First-principles data

According to r2SCAN, Cl_{i} diffusion in VN [No. 187] (at rest Cl takes a site of N and pushes that atom out, at the highest saddle for diffusion along [001], Cl next to 2 N and 3 V, host N displaced off the lattice sites) has a shortest Cl-N distance of 1.77 Å, a shortest Cl-V distance of 2.03 Å and a distance of Cl from the nearest ideal N site (a vacated one) of 0.52 Å.